SrNiCuSi (R3m) by DFT (LDA) => density of states within about 0.2 eV of the Fermi level 0.467 states/eV per atom, mean Fermi velocity 5.547 10⁵ m/s
RuNbO<sub>4</sub> (P-42<sub>1</sub>m), N-for-O substitution (next to 1 Nb and 2 Ru), 1 out of 16 by DFT (r2SCAN) => density of states within about 0.4 eV of the Fermi level 0.310 states/eV per atom
Sc<sub>3</sub>C<sub>2</sub>Sb (P6<sub>3</sub>/mmc), neutral vacancy on the Sb sublattice, 36-atom supercell by HISS (remark: doubtful: the average over energy may be far from the value at the Fermi level itself, and can even change the other way) => density of states within about 0.4 eV of the Fermi level 0.393 states/eV per atom
FeSeS (P213), (001) surface, 13.8 Å film by DFT (r2SCAN) => electron affinity 4.30 eV
ordered Mg<sub>0.2</sub>Zn<sub>0.8</sub>Sc (P4/mmm) by DFT (PBEsol) => volume 19.0 Å³ per atom
Hf<sub>2</sub>Zn<sub>3</sub>Ga (Fmmm) by DFT (r2SCAN) => density of states within about 0.4 eV of the Fermi level 0.401 states/eV per atom
half-Heusler ZrPdGe by hybrid DFT (HSE06) => calculated smallest direct gap 1.708 eV
SrMg<sub>4</sub>Ga<sub>2</sub> (Cmmm) by PET-OMAD-S (machine-learned potential) => lowest optical phonon at the zone centre (negative if imaginary) 77.60 cm⁻¹
OsO<sub>2</sub>Cl<sub>2</sub>, neutral Os antisite on the Cl site in a sheet, 20-atom supercell by r2SCAN+SOC => density of states within about 0.4 eV of the Fermi level 0.578 states/eV per atom
Sb<sub>4</sub>AsTe<sub>7</sub> (P-3m1) by DFT (LDA) => density of states within about 0.4 eV of the Fermi level 0.391 states/eV per atom
MoPt<sub>4</sub> (110) surface (I4/mmm), 7.7 Å slab by EAM (force field) => surface energy 2.22 J/m²
Fe<sub>14</sub>AlSi (P4/mmm), neutral vacancy on the Fe sublattice (site 4 of 5), 32-atom cell, μ<sub>i</sub> = μ<sub>i</sub>(pure element) by DFT (r2SCAN) => formation energy 2.20 eV
HfZrTiTe<sub>6</sub> (P3m1), neutral interstitial Zr, 36-atom supercell by optB86b-vdW => density of states within about 0.4 eV of the Fermi level 0.500 states/eV per atom
V<sub>8</sub>Co (110) surface (I4/mmm), 12.3 Å slab by DFT (r2SCAN) => mean distance to the nearest neighbour 2.487 Å, distance between the film's outermost nuclei 10.18 Å, shortest distance between two atoms 2.442 Å
V<sub>3</sub>W<sub>3</sub>Cr<sub>2</sub> (010) surface (Immm), 4.3 Å slab by DFT (PBEsol) => density of states within about 0.2 eV of the Fermi level 1.390 states/eV per atom
Hf4ZrS9Se (P3m1), neutral S-on-Hf antisite (site 2 of 4), 45-atom cell, from the pure elements by SevenNet-l3i5+D3(BJ) (machine-learned potential) => formation energy 5.66 eV